{"compound": "0.25 ML O(hcp)/Ru(0001) in the (2×2) phase", "system": "tricarbonyl(trimethylenemethane)ruthenium adsorbed, 1.01 nm² periodic slab, gas held at 10 Pa", "method": "transition-state theory on optB88-vdW//r²SCAN+rVV10", "remark": "not checked against measurements", "log10(equilibrium coverage) of the molecularly adsorbed species at 250 °C, as a fraction of sites and with reactions neglected": 0.0}
{"compound": "NH2/NH-terminated amorphous Si3N4 (4.3 NH2/nm², 4.3 NH/nm²)", "system": "(1,3-cyclohexadiene)(p-cymene)ruthenium adsorbed on a full inhibitor layer of acetic acid (bound by AcOH + NH2* → C2H3O2* + NH3; 4.3 per nm²), less one molecule per cell,, 1.16 nm² periodic slab, gas held at 10 Pa", "method": "transition-state theory on optB88-vdW//r²SCAN+rVV10", "remark": "not checked against measurements; one patch of a glass that a learned potential made; the slab has a lower form; with estimated vibrations", "log10(equilibrium coverage) of the molecularly adsorbed species at 250 °C, as a fraction of sites and with reactions neglected": -3.1}
{"compound": "bare W(110)", "system": "HfCl4 adsorbed on a full inhibitor layer of trimethoxy(propyl)silane (bound by Si(nPr)(OMe)3 → SiC5H13O2* + CH2O* + ½ H2; 2.0 per nm²), less one molecule per cell,, 1.48 nm² cell, gas at 10 Pa", "method": "transition-state theory on optB88-vdW//r²SCAN+rVV10", "remark": "not checked against measurements; the reference layer relaxed to a lower form; with estimated vibrations", "log10(equilibrium coverage) of the molecularly adsorbed species at 250 °C, as a fraction of sites and with reactions neglected": 0.0}
{"compound": "amorphous SiO2 film surface with an areal OH density of 4.1/nm²", "system": "RuO4 adsorbed on a full inhibitor layer of 2,2,6,6-tetramethyl-3,5-heptanedione (enol) (bound by Hthd + OH* → C11H19O2* + H2O; 1.4 per nm²), 1.45 nm² periodic slab, gas held at 10 Pa", "method": "transition-state theory on HSE06-D3(BJ)//r²SCAN+rVV10", "remark": "not checked against measurements; one patch of a glass that a learned potential made; the reference layer relaxed to a lower form; the slab has a lower form; with estimated vibrations", "log10(equilibrium coverage) of the molecularly adsorbed species at 250 °C, as a fraction of sites and with reactions neglected": -7.6}
{"compound": "bare Cu(111)", "system": "(cyclopentadienyl)tris(dimethylamido)hafnium adsorbed on a full inhibitor layer of methanesulfonic acid (bound by MeSO3H → CH3SO3* + ½ H2; 5.4 per nm²), 1.48 nm² cell, gas at 10 Pa", "method": "transition-state theory on r²SCAN+rVV10", "remark": "not checked against measurements; the reference layer relaxed to a lower form; with estimated vibrations", "log10(equilibrium coverage) of the molecularly adsorbed species at 250 °C, as a fraction of sites and with reactions neglected": -9.0}
{"compound": "hydroxylated m-ZrO2(-111) slab carrying 4.5 bridging OH per nm²", "system": "tricarbonyl(trimethylenemethane)ruthenium adsorbed on a full inhibitor layer of trimethoxy(propyl)silane (bound by Si(nPr)(OMe)3 + H* → SiC5H13O2* + CH4O; 2.3 per nm²), less one molecule per cell,, 1.33 nm² periodic slab, gas held at 10 Pa", "method": "transition-state theory on HSE06-D3(BJ)//r²SCAN+rVV10", "remark": "not checked against measurements; with estimated vibrations", "log10(equilibrium coverage) of the molecularly adsorbed species at 250 °C, as a fraction of sites and with reactions neglected": -1.9}
{"compound": "clean (110) facet of Mo", "system": "bis(ethylbenzene)molybdenum adsorbed on a full inhibitor layer of 3-hexyne (bound by hexyne → C6H9* + ½ H2; 3.3 per nm²), less one molecule per cell,, 1.54 nm² periodic slab, gas held at 10 Pa", "method": "transition-state theory on rev-vdW-DF2//r²SCAN+rVV10", "remark": "not checked against measurements; a structure isn't fully relaxed; with estimated vibrations", "log10(equilibrium coverage) of the molecularly adsorbed species at 250 °C, as a fraction of sites and with reactions neglected": -8.2}
{"compound": "clean C54-TiSi2(001) surface", "system": "tricarbonyl(trimethylenemethane)ruthenium adsorbed on a full inhibitor layer of bis(dimethylamino)dimethylsilane (bound by SiMe2(NMe2)2 → SiC4H12N* + C2H6N*; 1.3 per nm²), 1.57 nm² periodic slab, gas held at 10 Pa", "method": "transition-state theory on r²SCAN+rVV10", "remark": "not checked against measurements; the slab has a lower form; with estimated vibrations", "log10(equilibrium coverage) of the molecularly adsorbed species at 250 °C, as a fraction of sites and with reactions neglected": -4.3}
{"compound": "amorphous HfO2 film surface with an areal OH density of 6.7/nm²", "system": "imidazole adsorbed, 1.19 nm² periodic slab, gas held at 10 Pa", "method": "transition-state theory on optB88-vdW//r²SCAN+rVV10", "remark": "not checked against measurements; one patch of a glass that a learned potential made", "log10(equilibrium coverage) of the molecularly adsorbed species at 250 °C, as a fraction of sites and with reactions neglected": -0.2}
{"compound": "wurtzite CoO(0001) with 5.7 bridging OH per nm² (a model of cobalt's native oxide)", "system": "butylphosphonic acid adsorbed, 1.40 nm² cell, gas at 10 Pa", "method": "transition-state theory on optB88-vdW//r²SCAN+rVV10", "remark": "not checked against measurements; this method nearly closes the oxide's gap", "log10(equilibrium coverage) of the molecularly adsorbed species at 250 °C, as a fraction of sites and with reactions neglected": 0.0}
{"compound": "amorphous Al2O3 with 7.2 OH per nm²", "system": "bis(cyclopentadienyl)dihydridomolybdenum adsorbed on a full inhibitor layer of aniline (bound by aniline + OH* → C6H6N* + H2O; 4.5 per nm²), less one molecule per cell,, 1.11 nm² cell, gas at 10 Pa", "method": "transition-state theory on optB88-vdW//r²SCAN+rVV10", "remark": "not checked against measurements; one patch of a glass that a learned potential made; the slab has a lower form; with estimated vibrations", "log10(equilibrium coverage) of the molecularly adsorbed species at 250 °C, as a fraction of sites and with reactions neglected": -6.0}
{"compound": "Si(100) (2×1) reconstructed surface with every dimer atom capped by one Cl", "system": "SiH4 adsorbed, 1.18 nm² periodic slab, gas held at 10 Pa", "method": "transition-state theory on rev-vdW-DF2//r²SCAN+rVV10", "remark": "not checked against measurements", "log10(equilibrium coverage) of the molecularly adsorbed species at 250 °C, as a fraction of sites and with reactions neglected": -8.2}
{"compound": "clean TiN(100)", "system": "butanoic acid adsorbed, 1.16 nm² periodic slab, gas held at 10 Pa", "method": "transition-state theory on optB88-vdW//r²SCAN+rVV10", "remark": "not checked against measurements", "log10(equilibrium coverage) of the molecularly adsorbed species at 250 °C, as a fraction of sites and with reactions neglected": -1.8}
{"compound": "model native oxide of Cu: Cu2O(100), bridging OH coverage 5.6 per nm²", "system": "tetrakis(dimethylamido)hafnium adsorbed on a full inhibitor layer of butylphosphonic acid (bound by BuPO3H2 + OH* → PC4H10O3* + H2O; 5.6 per nm²), 1.43 nm² periodic slab, gas held at 10 Pa", "method": "transition-state theory on r²SCAN+rVV10", "remark": "not checked against measurements; with estimated vibrations", "log10(equilibrium coverage) of the molecularly adsorbed species at 250 °C, as a fraction of sites and with reactions neglected": -10.7}
{"compound": "bare Si0.5Ge0.5(100) in the p(2×2) buckled-dimer reconstruction", "system": "SiHCl3 adsorbed, 1.22 nm² periodic slab, gas held at 10 Pa", "method": "transition-state theory on HSE06-D3(BJ)//r²SCAN+rVV10", "remark": "not checked against measurements; one random arrangement of the alloy", "log10(equilibrium coverage) of the molecularly adsorbed species at 250 °C, as a fraction of sites and with reactions neglected": -6.2}
{"compound": "disordered RuO2 layer on Ru(0001), with 3.8 OH per nm² (a model of ruthenium's native oxide)", "system": "MoCl5 adsorbed on a full inhibitor layer of (dimethylamino)trimethylsilane (bound by SiMe3(NMe2) + H* → SiC3H9* + C2H7N; 2.5 per nm²), less one molecule per cell,, 1.57 nm² periodic slab, gas held at 10 Pa", "method": "transition-state theory on optB88-vdW//r²SCAN+rVV10", "remark": "not checked against measurements; its electronic state is in doubt; one patch of a glass that a learned potential made; with estimated vibrations", "log10(equilibrium coverage) of the molecularly adsorbed species at 400 °C, as a fraction of sites and with reactions neglected": -2.2}
{"compound": "amorphous Ta2O5 film surface with an areal OH density of 4.7/nm²", "system": "HfCl4 adsorbed on a full inhibitor layer of aniline (bound by aniline + OH* → C6H6N* + H2O; 3.9 per nm²), 1.27 nm² periodic slab, gas held at 10 Pa", "method": "transition-state theory on r²SCAN+rVV10", "remark": "not checked against measurements; one patch of a glass that a learned potential made; the slab has a lower form; with estimated vibrations", "log10(equilibrium coverage) of the molecularly adsorbed species at 250 °C, as a fraction of sites and with reactions neglected": -7.4}